First-principles data

Q: What does HSE06 give for N at the O position (NO) in Na14Cd2O9 (P-3) (Wyckoff position 6g (0.04, 0.69, 0.66))?
A: The E(+/0) - E_VBM is 0.77 eV, the E_CBM - E(+/0) is 2.11 eV, the E(0/−) - E_VBM is 2.65 eV and the E_CBM - E(0/−) is 0.24 eV.

Task: estimate the r²SCAN result for CaYCu4Si4 (100) (P4/mmm) (outermost layer CaCu2Si2, subsurface YCu2Si2).
Answer: workfunction 4.1 eV